[HSE06] Sc3PdO [Cmcm, #63], sulfur-for-oxygen substitution (S_{O}), 1 in every 6 substituted: density of states within about 0.4 eV of the Fermi level = 0.583 states/eV per atom
[HSE06] PtSbSe [P213, #198], bismuth-for-antimony substitution (Bi_{Sb}), 1 in every 16 substituted: density of states within about 0.4 eV of the Fermi level = 0.343 states/eV per atom
[PBEsol] La2MnIr4As3 [P-4m2, #115] (remark: not the ground state): density of states within about 0.4 eV of the Fermi level = 0.581 states/eV per atom, spin polarisation near the Fermi level = 3.98 %, largest spin moment on one atom = 2.223 μB
[r²SCAN+SOC] Zr8C5N3 [R-3m, #166], sulfur-for-carbon substitution (S_{C}) (site 2 of 3), 1 in every 10 substituted: density of states within about 0.4 eV of the Fermi level = 0.254 states/eV per atom
[PBEsol] Ti2Mo2Rh [I4/mmm, #139], manganese-for-molybdenum substitution (Mn_{Mo}), 1 in every 10 substituted: density of states within about 0.4 eV of the Fermi level = 0.607 states/eV per atom
[PBEsol] CoNiAl3 [P3m1, #156]: density of states within about 0.4 eV of the Fermi level = 0.547 states/eV per atom, energy of mixing from Co2Al3 and Ni2Al3 in the P-3m1 structure = -3.855 meV/atom
[optB88-vdW] MoN [P63/mmc, #194], lutetium-for-molybdenum substitution (Lu_{Mo}) (site 1 of 2), with 25% lutetium (remark: doubtful: the average over energy may be far from the value at the Fermi level itself, and can even change the other way): density of states within about 0.4 eV of the Fermi level = 0.351 states/eV per atom
[WC] Mn4PdNi5 [Pmmm, #47]: density of states within about 0.4 eV of the Fermi level = 0.965 states/eV per atom, spin polarisation near the Fermi level = 3.55 %, largest spin moment on one atom = 3.360 μB
[HSE06] Fe2GaAl [Fm-3m, #225] (remark: doubtful: the cells may be in different spin or electronic states, so their differences needn't come from the stated change): density of states within about 0.4 eV of the Fermi level = 0.667 states/eV per atom, spin polarisation near the Fermi level = -77.78 %, largest spin moment on one atom = 2.675 μB
[r²SCAN+rVV10] Ba2Zn4AlSn3 [C222, #21], nickel-for-zinc substitution (Ni_{Zn}) (site 2 of 3), 1 in every 12 substituted: density of states within about 0.4 eV of the Fermi level = 0.344 states/eV per atom
[optB88-vdW] SnSi4C2Ge3 [Cm], Al substituting for Si (next to 2 C), 1 in 12: density of states within about 0.4 eV of the Fermi level = 0.117 states/eV per atom
[LDA] La4Pt2Pd6Al7Ni [P-42m, #111], dopants far apart: density of states within about 0.4 eV of the Fermi level = 0.719 states/eV per atom
[HSE06+D3(BJ)] 1T-SiTe2, arsenic-for-tellurium substitution (As_{Te}), 1 in every 36 substituted (remark: doubtful): density of states within about 0.4 eV of the Fermi level = 0.286 states/eV per atom
[r²SCAN] orthorhombic Cu3AsS4: density of states within about 0.4 eV of the Fermi level = 0.146 states/eV per atom
[r²SCAN+D3(BJ)-ATM] Ti5Ge3 [Fmmm], neutral Ge vacancy (10-fold site), 32-atom cell: density of states within about 0.4 eV of the Fermi level = 1.028 states/eV per atom
[r²SCAN+rVV10] YTaN2 [R-3m], La substituting for Y, 1 in 7: density of states within about 0.4 eV of the Fermi level = 0.326 states/eV per atom
[r²SCAN] Fe2PtPdGaSi [P4mm, #99]: density of states within about 0.4 eV of the Fermi level = 0.540 states/eV per atom, spin polarisation near the Fermi level = -61.16 %, largest spin moment on one atom = 2.569 μB
[mBEEF] Ag4BiSb [F-43m, #216], neutral bismuth on the antimony site (Bi_{Sb}), cell size N_atoms = 48 (remark: doubtful): density of states within about 0.4 eV of the Fermi level = 0.390 states/eV per atom
[rMGGAC] In5Sn2Bi4 [P2/m, #10]: density of states within about 0.4 eV of the Fermi level = 0.484 states/eV per atom
[PBEsol] D022 TaAl3 [I4/mmm, #139], lithium-for-aluminum substitution (Li_{Al}) (site 1 of 2), 1 in every 27 substituted: density of states within about 0.4 eV of the Fermi level = 0.245 states/eV per atom
[AM05] W2MoCrN4 [P-6m2], neutral C interstitial, 32-atom cell: density of states within about 0.4 eV of the Fermi level = 0.496 states/eV per atom
[r²SCAN] WTaPt2 [C2/m, #12]: density of states within about 0.4 eV of the Fermi level = 0.618 states/eV per atom
[r²SCAN] Rh4PtAl5 [P4/mmm, #123], neutral missing rhodium atom (v_{Rh}) (site 1 of 2), cell size N_atoms = 40: density of states within about 0.4 eV of the Fermi level = 0.308 states/eV per atom
[HSE06] Mg2Ta2Ir3 [R-3m, #166], neutral missing iridium atom (v_{Ir}) (14-fold site), cell size N_atoms = 28: density of states within about 0.4 eV of the Fermi level = 0.360 states/eV per atom
[r²SCAN+rVV10] La2Pt4Al3Si [P-4m2], Ni substituting for Pt (site 1 of 3), 1 in 16: density of states within about 0.4 eV of the Fermi level = 0.569 states/eV per atom
[HSEsol] Ta6NbN7 [Pm, #6]: density of states within about 0.4 eV of the Fermi level = 0.027 states/eV per atom
[r²SCAN] UFe3B2 [P6/mmm, #191]: density of states within about 0.4 eV of the Fermi level = 0.604 states/eV per atom
[r²SCAN] Au3Sn2Sb2 [C2/m, #12], silver-for-gold substitution (Ag_{Au}) (7-fold site), 1 in every 12 substituted: density of states within about 0.4 eV of the Fermi level = 0.405 states/eV per atom
[PBEsol] Sc3AsTe [P21/m], In substituting for Sc (12-fold site), 1 in 18: density of states within about 0.4 eV of the Fermi level = 0.772 states/eV per atom
[PBEsol] Y4SnPTe2 [P2/m]: density of states within about 0.4 eV of the Fermi level = 0.317 states/eV per atom
[vdW-DF3-opt2] Zr3B4 [Immm], neutral C interstitial, 35-atom cell: density of states within about 0.4 eV of the Fermi level = 0.346 states/eV per atom
[PBEsol] MgY3Ir2RhZn2 [Amm2, #38]: density of states within about 0.4 eV of the Fermi level = 0.497 states/eV per atom